Simulation summary

| Compound | Symmetry | Method | Remark | Bulk-to-shear modulus ratio | Longitudinal wave velocity [km s⁻¹] | Shear wave velocity [km s⁻¹] | Debye sound velocity v_D [km s⁻¹] | Debye temperature T_D [K] | κ_L,min [W/m-K] |
|---|---|---|---|---|---|---|---|---|---|
| FePtAl2 intermetallic | Fm-3m | r²SCAN | metallic, and in good metals electrons carry most of the heat | 1.78 | 5.33 | 3.02 | 3.36 | 423 | 1.1 |